Calculated properties

tetragonal AlPt₂Li₄Ge (P4̄m2) by r²SCAN => R(450 nm) 58 %, R(550 nm) 77 %, R(633 nm) 85 %, R(650 nm) 86 %
orthorhombic In₄CuIrSc₂ (Amm2) by r²SCAN => R(450 nm) 49 %, R(550 nm) 48 %, R(633 nm) 53 %, R(650 nm) 54 %
hexagonal SnNb₄C₂P (P6̄m2) by r²SCAN => R(450 nm) 48 %, R(550 nm) 51 %, R(633 nm) 50 %, R(650 nm) 51 %
tetragonal AlNi₄Sr₂Ge₃ (P4̄m2) by r²SCAN => R(450 nm) 41 %, R(550 nm) 56 %, R(633 nm) 62 %, R(650 nm) 62 %
hexagonal Sn₃IrMg₃ (P6₃/mmc) by r²SCAN => R(450 nm) 60 %, R(550 nm) 64 %, R(633 nm) 69 %, R(650 nm) 69 %
hexagonal ZnBaGe (P6₃/mmc) by r²SCAN => R(450 nm) 35 %, R(550 nm) 35 %, R(633 nm) 48 %, R(650 nm) 49 %
D019 SnMg₃ by r²SCAN => R(450 nm) 78 %, R(550 nm) 76 %, R(633 nm) 78 %, R(650 nm) 79 %
orthorhombic SbTe₂ (Cmce) by r²SCAN+rVV10 => R(450 nm) 59 %, R(550 nm) 61 %, R(633 nm) 62 %, R(650 nm) 62 %